First-principles data

[r²SCAN] tetragonal Al3Ga4AgBa2 (P-4m2, no. 115): principal component of the electric field gradient at the barium site = -3.11 ×10²¹ V/m², Ba quadrupolar asymmetry parameter ηQ = 0.82, size of the Ba NMR quadrupolar coupling CQ = 17.8 MHz, highest nuclear quadrupole resonance frequency of barium = 9.82 MHz, principal component of the electric field gradient at the silver site = -1.36 ×10²¹ V/m², Ag quadrupolar asymmetry parameter ηQ = 0.00
[r²SCAN] hexagonal Zn3CuNi5 (P-62m, no. 189) (remark: metallic, and in good metals electrons carry most of the heat): ratio of bulk to shear moduli (K/G) = 3.10, longitudinal sound velocity = 5.28 km s⁻¹, vt = 2.51 km s⁻¹, Debye velocity = 2.82 km s⁻¹, Debye temperature TD = 373 K, theoretical minimum κL = 1.1 W/(m·K)